Computed values

With DFT-HSE06, we obtain for Ba2InO3F in P4/nmm, tetragonal a formation energy from the elements of -2.61 eV/atom. With DFT-r2SCAN, we obtain for the neodymium nitride NdN in P6_3/mmc, hexagonal a formation energy from the elements of -1.52 eV/atom. Measurements on NdN (rock salt, Fm-3m) find a formation enthalpy of -327 kJ/mol. With DFT-HSE06, we obtain for the lanthanum tantalum oxide LaTa7O19 in P1, triclinic a formation energy from the elements of -3.03 eV/atom. With HSE06+D3, we obtain for GeSe2 in I41/acd a formation energy from the elements of -0.29 eV/atom. As measured, GeSe2 (phase not stated) has a formation enthalpy of -93.2 kJ/mol, or -0.32198 eV/atom (298.15 K).